Calculated properties

Task: estimate the transition-state theory on HSE06-D3(BJ)//r2SCAN+rVV10 result for the reaction O-H* + SnCl4 → O-SnCl3* + HCl on amorphous SiO2 surface with an OH density of 4.1 nm⁻² (10 Pa gas pressure, 1.45 nm² cell) (remark: not checked against measurements; one patch of a glass that a learned potential made; the slab has a lower form).
Answer: EA (Arrhenius) for volatile product desorption at 250 °C 0.23 eV and log10 of the rate coefficient for desorption of the gaseous product in s⁻¹ at 250 °C 13.0

Task: estimate the transition-state theory on ωB97M-V//r2SCAN+rVV10 result for the reaction N-H* + Ru(dmpd)2 → N-Ru(dmpd)* + Hdmpd (Ru(dmpd)2 = bis(2,4-dimethylpentadienyl)ruthenium) on a-Si3N4 with 4.3 NH2/nm² and 4.3 NH/nm² (10 Pa gas pressure, 1.16 nm² cell) (remark: not checked against measurements; its edge-sharing tetrahedra may be unusually reactive; one patch of a glass that a learned potential made; the slab has a lower form).
Answer: EA (Arrhenius) for volatile product desorption at 250 °C 1.16 eV and log10 of the rate coefficient for desorption of the gaseous product in s⁻¹ at 250 °C 9.1

Task: estimate the transition-state theory on optB88-vdW//r2SCAN+rVV10 result for the reaction Mo(CO)6 → Mo(CO)5* + CO at a full inhibitor layer of (dimethylamino)dimethyl(octyl)silane (bound by SiMe2(nOct)(NMe2) + H* → SiC10H23* + C2H7N; 2.7 per nm²), less one molecule per cell, on amorphous Al2O3 surface with an OH density of 7.2 nm⁻² (10 Pa gas pressure, 1.11 nm² cell) (remark: not checked against measurements; one patch of a glass that a learned potential made; the separated products may be too high; the slab has a lower form; with estimated vibrations).
Answer: EA (Arrhenius) for volatile product desorption at 250 °C 0.35 eV and log10 of the rate coefficient for desorption of the gaseous product in s⁻¹ at 250 °C 12.4

Q: What does transition-state theory on HSE06-D3(BJ)//r2SCAN+rVV10 give for the reaction O-H* + Ru(EtCp)(NC4H4) → O-Ru(EtCp)* + pyrrole (Ru(EtCp)(NC4H4) = (ethylcyclopentadienyl)(pyrrolyl)ruthenium) on amorphous TiO2 surface with an OH density of 4.1 nm⁻² (10 Pa gas pressure, 1.46 nm² cell) (remark: not checked against measurements; one patch of a glass that a learned potential made; with estimated vibrations)?
A: The EA (Arrhenius) for volatile product desorption at 250 °C is 0.82 eV and the log10 of the rate coefficient for desorption of the gaseous product in s⁻¹ at 250 °C is 8.4.

Task: estimate the transition-state theory on r2SCAN+rVV10 result for the reaction O-H* + Ru(EtCp)(NC4H4) → O-Ru(EtCp)* + pyrrole (Ru(EtCp)(NC4H4) = (ethylcyclopentadienyl)(pyrrolyl)ruthenium) on amorphous HfO2 with 6.7 OH per nm² (1.19 nm² cell, gas at 10 Pa) (remark: not checked against measurements; one patch of a glass that a learned potential made).
Answer: EA (Arrhenius) for volatile product desorption at 250 °C 0.61 eV, log₁₀ of the Arrhenius prefactor for desorption of the gaseous reaction product, in s⁻¹, at 250 °C 17.4 and log10 of the rate coefficient for desorption of the gaseous product in s⁻¹ at 250 °C 11.6